DFT results

* β-phase Si<sub>3</sub>N<sub>4</sub> (0001) surface with areal densities of 6.0 NH<sub>2</sub>/nm² and 6.0 NH/nm², band of the Si-N stretch of NH2 bonded to Si (mixed with the motion of the slab's own bonds; one mode per cell) at the reacting site before the step N-H* + SiH3(NiPr2) → N-SiH3* + HNiPr2, supercell cross-section 1.5 nm²: PBEsol (remark: not checked against measurements; rough, from few k-points) infrared intensity (per cell, summed over both in-plane directions) 110 km/mol
* H-covered Si(001)-2×1, band of the rock of SiH2 bonded to two Si (the lower in wavenumber of 2 such; one mode per cell) at the reacting site before the step H* + H* → H2(g) (with one atom from each of two neighbouring top atoms that aren't dimerised (SiH-H and SiH-H); each site atom also has an outer H), 2.4 nm² cell: r²SCAN+rVV10 (remark: not checked against measurements; this method's intensities are noisy on Si and Ge, and weak ones by twofold or more; less sure, as it couples to atoms that were held) infrared intensity (per cell, field normal to the surface) 0.0 km/mol
* a-SiO<sub>2</sub> surface at a coverage of 4.1 OH/nm², band of the rock of CH3 bonded to N (the 3rd highest in wavenumber of 4 such; one mode per cell) at the reacting site before the step O-H* + O-SiMe2(NMe2)* → (O)2SiMe2* + HNMe2 (earlier: SiMe2(NMe2)2 binds at O-H and loses NMe2 as HNMe2), supercell cross-section 1.5 nm²: rev-vdW-DF2 (remark: not checked against measurements; one small patch, and a learned potential made the glass) infrared intensity (per cell, field normal to the surface) 0.5 km/mol
* hydroxylated α-Al2O3(0001), with 15.3 bridging OH per nm², band of the antisymmetric C-H stretch of CH3 bonded to O (5 modes per cell) at the reacting site after the step O-H* + Hf(OMe)4 → O-Hf(OMe)3* + MeOH, 1.4 nm² cell: rev-vdW-DF2 (remark: not checked against measurements; the product may have lower forms) infrared intensity (per cell, field normal to the surface) 100 km/mol
* hydroxyl-terminated monoclinic HfO<sub>2</sub>(-111) with 2.3 terminal and 2.3 bridged OH per nm², band of the bend of OH bonded to two Hf (the higher in wavenumber of 2 such; 2 modes per cell) at the reacting site before the step O-H* + Hf(OMe)4 → O-Hf(OMe)3* + MeOH, supercell cross-section 1.3 nm²: PBEsol (remark: not checked against measurements) infrared intensity (per cell, field normal to the surface) 0.7 km/mol